α-cristobalite SiO₂(101) slab with 4.9 single Si–OH groups per square nanometer of surface, reaction O-SnMe(NMe2)2* + NH3 → O-SnMe(NH2)(NMe2)* + HNMe2 (co-reactant's ligand exchange; following O-H* + SnMe(NMe2)3 → O-SnMe(NMe2)2* + HNMe2; the grafted Sn is bonded to one O of the surface), calculated in a cell of 1.63 square nanometers by HSE06-D3(BJ)//r2SCAN+rVV10 with a ωB97M-V cluster correction (remark: r2SCAN+rVV10 missed its lab check on barriers; a barrierless path may exist) → intrinsic activation energy (adsorbed state to transition state) 0.54 eV, transition-state energy relative to the separated reactants -0.10 eV, reverse barrier height measured from the adsorbed product state 0.78 eV, overall barrier for reaction and desorption, taken as the largest uphill energy difference from any earlier to any later state 0.89 eV